compound	space group	functional	remark	bulk over shear modulus	longitudinal sound speed [km/s]	transverse sound speed [km/s]	mean sound speed [km/s]	Debye temperature [K]	minimum lattice thermal conductivity [W/(m K)]
La₃Ru₂Sn₃	#12	r2SCAN meta-GGA	metallic, and in good metals electrons carry most of the heat	2.05	3.83	2.08	2.32	233	0.51
CaMg3Al8	P3m1	r2SCAN meta-GGA	metallic, and in good metals electrons carry most of the heat	2.18	6.67	3.56	3.97	443	1.1
Ca5Ge2Te2	Cmce	r2SCAN+rVV10	-	1.42	4.71	2.84	3.14	309	0.63
TiGeO3	R-3	r2SCAN+U+rVV10	-	1.69	4.66	2.68	2.98	369	0.97